Simulation summary

At the r²SCAN level, orthorhombic bismuth(III) oxide (space group #60) shows a formation energy of -1.3 eV per atom. As measured, Bi2O3 (monoclinic, P21/c) has a formation enthalpy of -1.19 eV/atom (298 K). At the r²SCAN level, Y3IrGe2 (space group Pnma) shows a formation energy of -1.0 eV per atom. According to r²SCAN+rVV10, tetragonal Pt9Nb2B4 (space group #123) has a formation energy of -0.3 eV per atom. At the r²SCAN level, NaHfTaV2Ge2O (space group P4/nmm) shows a formation energy of -1.0 eV per atom. According to r²SCAN+rVV10, Ta10Mo7S2 (space group I4/mmm) has a formation energy of -0.4 eV per atom. According to r²SCAN, orthorhombic PdNb (space group #62) has a formation energy of -0.2 eV per atom. According to r²SCAN+rVV10, orthorhombic Sn2La2BaSe (space group #59) has a formation energy of -1.4 eV per atom. According to r²SCAN, monoclinic FeMn2Nb2Si (space group #12) has a formation energy of -0.3 eV per atom. According to rev-vdW-DF2, trigonal CaTl2Se2 (space group #164) has a formation energy of -1.0 eV per atom. According to r²SCAN, cubic Cu4ScY (space group #216) has a formation energy of -0.2 eV per atom. According to HSE06, rhombohedral W3HfMnO12 (space group #148) has a formation energy of -2.4 eV per atom. According to r²SCAN+rVV10, As2S5 (space group Fdd2) has a formation energy of -0.1 eV per atom. In experiments on As2S5 (amorphous), the formation enthalpy is -146 kJ/mol (298.15 K). At the r²SCAN level, triclinic Al23GeB8N32 (space group #1) shows a formation energy of -1.3 eV per atom. According to r²SCAN+rVV10, tetragonal InCaTe2 (space group #123) has a formation energy of -1.1 eV per atom. According to B3LYP, rhombohedral RuSn16Ca15O48 (space group #146) has a formation energy of -2.3 eV per atom. At the r²SCAN+rVV10 level, monoclinic InAsTe3 (space group #11) shows a formation energy of -0.2 eV per atom. According to r²SCAN+rVV10, rhombohedral MgLi6Na6O7 (space group #148) has a formation energy of -1.7 eV per atom. At the r²SCAN+U level, cubic nickel(II) nitrate (space group #205) shows a formation energy of -0.6 eV per atom. In the lab, Ni(NO3)2 (phase not stated) shows a formation enthalpy of -99.2 kcal/mol (298 K). At the r²SCAN+rVV10 level, La3RuSbSiO2Cl (space group P4/nmm) shows a formation energy of -2.4 eV per atom. According to r²SCAN, orthorhombic W2NbB3 (space group #63) has a formation energy of -0.5 eV per atom. According to r²SCAN+U, γ-cobalt(II) orthosilicate has a formation energy of -2.0 eV per atom. Experiment gives Co2SiO4 (olivine, Pnma) a formation enthalpy of -1406.7 kJ/mol (298.15 K). At the HSE06 level, monoclinic Si11C13 (space group #8) shows a formation energy of -0.1 eV per atom. According to r²SCAN, monoclinic Hf2O2SeS (space group #4) has a formation energy of -2.7 eV per atom. At the r²SCAN level, Th2Ir2In (space group Cmmm) shows a formation energy of -0.9 eV per atom. According to HSE06, orthorhombic bismuth antimonate (space group #52) has a formation energy of -1.3 eV per atom. According to r²SCAN, triclinic GaRbH3 (space group #2) has a formation energy of -0.3 eV per atom. According to r²SCAN, FeNiSiP5 (space group C2/m) has a formation energy of -0.3 eV per atom. At the r²SCAN+U level, LiMg2NiO4 (space group Cmce) shows a formation energy of -2.3 eV per atom. According to r²SCAN, LiBO2 (space group I-42d) has a formation energy of -2.6 eV per atom. When LiBO2 (P21/c) is measured, the formation enthalpy is -1032.2 kJ/mol (298.15 K). At the GGA-PBEsol level, trigonal MoW12Ta3N24 (space group #162) shows a formation energy of -0.7 eV per atom. According to r²SCAN, Nb2Mo4PdHg5C4 (space group R-3m) has a formation energy of -0.1 eV per atom. According to r²SCAN, monoclinic NbTi2KN4 (space group #11) has a formation energy of -1.4 eV per atom.